Simulation summary

1. monolayer-H-terminated 4H-SiC(0001), one H per surface Si atom, after adsorbing 4.1 HF per nm², A = 0.98 nm² per surface cell: r2SCAN+rVV10 (remark: a rebuilt layer, which a real surface needn't reach; from a provisional projection; on the hexagonally stacked one of this polytype's two terraces) pre-modification ⟨ICOHP(Si–C)⟩ over unbroken backbonds of outward-displaced surface Si coordinated by 2 added F -7.02 eV, average ICOHP of the intact Si–C back bonds after modification for a lifted surface Si atom bonded to 2 added F -7.39 eV